Computed values

orthorhombic Y2NiAg (Amm2) by r2SCAN => absorption cross section per unit volume of a small sphere in water from 400 to 700 nm 23 μm²/μm³, absorption cross section per unit volume of a small sphere in water from 700 to 1350 nm 6.3 μm²/μm³
rhombohedral AgSn3Se6 (R3) by r²SCAN+rVV10 => absorption cross section per unit volume of a small sphere in water from 400 to 700 nm 12 μm²/μm³, absorption cross section per unit volume of a small sphere in water from 700 to 1350 nm 4.0 μm²/μm³
monoclinic MgAg4Zn2Ga2 (C2/m) by r2SCAN => absorption cross section per unit volume of a small sphere in water from 400 to 700 nm 9.1 μm²/μm³, absorption cross section per unit volume of a small sphere in water from 700 to 1350 nm 2.5 μm²/μm³
Sb2As (C2/m) by r²SCAN+rVV10 => absorption cross section per unit volume of a small sphere in water from 400 to 700 nm 4.8 μm²/μm³, absorption cross section per unit volume of a small sphere in water from 700 to 1350 nm 1.2 μm²/μm³
Ca8Mg2Ag (C2/m) by r2SCAN => absorption cross section per unit volume of a small sphere in water from 400 to 700 nm 62 μm²/μm³, absorption cross section per unit volume of a small sphere in water from 700 to 1350 nm 5.4 μm²/μm³
hexagonal LaZrGe3 (P6_3/mmc) by r2SCAN => absorption cross section per unit volume of a small sphere in water from 400 to 700 nm 12 μm²/μm³, absorption cross section per unit volume of a small sphere in water from 700 to 1350 nm 4.3 μm²/μm³
tetragonal TiNbGe (P4/nmm) by r2SCAN => absorption cross section per unit volume of a small sphere in water from 400 to 700 nm 12 μm²/μm³, absorption cross section per unit volume of a small sphere in water from 700 to 1350 nm 4.8 μm²/μm³
tetragonal SrCeTi2O6 (I-42m) by r²SCAN+U => absorption cross section per unit volume of a small sphere in water from 400 to 700 nm 2.3 μm²/μm³, absorption cross section per unit volume of a small sphere in water from 700 to 1350 nm 12 μm²/μm³
Cs2PbAs2S6 (P-3m1) by r²SCAN+rVV10 => absorption cross section per unit volume of a small sphere in water from 400 to 700 nm 7.6 μm²/μm³, absorption cross section per unit volume of a small sphere in water from 700 to 1350 nm 4.0 μm²/μm³
orthorhombic HfNbGe (Pnma) by r2SCAN => absorption cross section per unit volume of a small sphere in water from 400 to 700 nm 13 μm²/μm³, absorption cross section per unit volume of a small sphere in water from 700 to 1350 nm 4.7 μm²/μm³
monoclinic Cs5Pb2S4 (C2/m) by r²SCAN+rVV10 => absorption cross section per unit volume of a small sphere in water from 400 to 700 nm 6.5 μm²/μm³, absorption cross section per unit volume of a small sphere in water from 700 to 1350 nm 2.6 μm²/μm³
BaTa5O8 (P4/m) by r2SCAN => absorption cross section per unit volume of a small sphere in water from 400 to 700 nm 13 μm²/μm³, absorption cross section per unit volume of a small sphere in water from 700 to 1350 nm 4.6 μm²/μm³
monoclinic YMg5Sn6 (C2/m) by r2SCAN => absorption cross section per unit volume of a small sphere in water from 400 to 700 nm 10 μm²/μm³, absorption cross section per unit volume of a small sphere in water from 700 to 1350 nm 3.2 μm²/μm³
monoclinic Pd8TeSe2 (C2/m) by r2SCAN => absorption cross section per unit volume of a small sphere in water from 400 to 700 nm 19 μm²/μm³, absorption cross section per unit volume of a small sphere in water from 700 to 1350 nm 5.8 μm²/μm³
tetragonal Ti4VH10 (I4/m) by r2SCAN => absorption cross section per unit volume of a small sphere in water from 400 to 700 nm 20 μm²/μm³, absorption cross section per unit volume of a small sphere in water from 700 to 1350 nm 5.6 μm²/μm³
monoclinic Ca2PdGa3 (Cm) by r2SCAN => absorption cross section per unit volume of a small sphere in water from 400 to 700 nm 17 μm²/μm³, absorption cross section per unit volume of a small sphere in water from 700 to 1350 nm 5.2 μm²/μm³
orthorhombic Mg2VRh3 (Cmmm) by r2SCAN => absorption cross section per unit volume of a small sphere in water from 400 to 700 nm 8.9 μm²/μm³, absorption cross section per unit volume of a small sphere in water from 700 to 1350 nm 3.9 μm²/μm³
tetragonal MgPd5Si (P4/mmm) by r2SCAN => absorption cross section per unit volume of a small sphere in water from 400 to 700 nm 16 μm²/μm³, absorption cross section per unit volume of a small sphere in water from 700 to 1350 nm 5.7 μm²/μm³
tetragonal Nd2BiO2 (I4/mmm) by r2SCAN => absorption cross section per unit volume of a small sphere in water from 400 to 700 nm 17 μm²/μm³, absorption cross section per unit volume of a small sphere in water from 700 to 1350 nm 15 μm²/μm³
tetragonal Zr4RhZn (I422) by r2SCAN => absorption cross section per unit volume of a small sphere in water from 400 to 700 nm 15 μm²/μm³, absorption cross section per unit volume of a small sphere in water from 700 to 1350 nm 4.1 μm²/μm³
YIrGa3 (P21/m) by r2SCAN => absorption cross section per unit volume of a small sphere in water from 400 to 700 nm 16 μm²/μm³, absorption cross section per unit volume of a small sphere in water from 700 to 1350 nm 5.6 μm²/μm³
tetragonal YZrMn4Ge4 (P4/mmm) by r2SCAN => absorption cross section per unit volume of a small sphere in water from 400 to 700 nm 12 μm²/μm³, absorption cross section per unit volume of a small sphere in water from 700 to 1350 nm 5.7 μm²/μm³
orthorhombic YbAu (Pnma) by r2SCAN => absorption cross section per unit volume of a small sphere in water from 400 to 700 nm 30 μm²/μm³, absorption cross section per unit volume of a small sphere in water from 700 to 1350 nm 4.6 μm²/μm³
orthorhombic GaSbS (Cmc2_1) by r²SCAN+rVV10 => absorption cross section per unit volume of a small sphere in water from 400 to 700 nm 34 μm²/μm³, absorption cross section per unit volume of a small sphere in water from 700 to 1350 nm 3.2 μm²/μm³
monoclinic MgCu3Zn9 (C2/m) by r2SCAN => absorption cross section per unit volume of a small sphere in water from 400 to 700 nm 9.9 μm²/μm³, absorption cross section per unit volume of a small sphere in water from 700 to 1350 nm 2.0 μm²/μm³
BaPd3In5 (Cmcm) by r2SCAN => absorption cross section per unit volume of a small sphere in water from 400 to 700 nm 25 μm²/μm³, absorption cross section per unit volume of a small sphere in water from 700 to 1350 nm 4.3 μm²/μm³
tetragonal VNiPt2 (I4/mmm) by r2SCAN => absorption cross section per unit volume of a small sphere in water from 400 to 700 nm 7.4 μm²/μm³, absorption cross section per unit volume of a small sphere in water from 700 to 1350 nm 3.1 μm²/μm³
tetragonal Au2CuIn (I-4m2) by r2SCAN => absorption cross section per unit volume of a small sphere in water from 400 to 700 nm 18 μm²/μm³, absorption cross section per unit volume of a small sphere in water from 700 to 1350 nm 2.4 μm²/μm³
cubic NiMnTe (F-43m) by r2SCAN => absorption cross section per unit volume of a small sphere in water from 400 to 700 nm 8.5 μm²/μm³, absorption cross section per unit volume of a small sphere in water from 700 to 1350 nm 1.8 μm²/μm³
tetragonal LaAuBi2 (I4/mmm) by r²SCAN+rVV10 => absorption cross section per unit volume of a small sphere in water from 400 to 700 nm 13 μm²/μm³, absorption cross section per unit volume of a small sphere in water from 700 to 1350 nm 4.1 μm²/μm³
CaRhSn2 (Cmcm) by r2SCAN => absorption cross section per unit volume of a small sphere in water from 400 to 700 nm 18 μm²/μm³, absorption cross section per unit volume of a small sphere in water from 700 to 1350 nm 8.2 μm²/μm³
cubic YMgAg2 (Fm-3m) by r2SCAN => absorption cross section per unit volume of a small sphere in water from 400 to 700 nm 35 μm²/μm³, absorption cross section per unit volume of a small sphere in water from 700 to 1350 nm 4.4 μm²/μm³